First-principles data

formula & space group & system & method & E_strain [meV atom⁻¹] & ⟨σ∥⟩ (tension positive) [GPa] \\
\hline
Hf2SnS3Se3 & P3m1 & +3% biaxial strain in the (0001) plane & r²SCAN+D3(BJ) & 19.70 & 4.192 \\
Mg2Cd3S5 & Imm2, #44 & +2% biaxial strain in (100), no Poisson relaxation & r²SCAN+D3(BJ)-ATM & 8.043 & 2.588 \\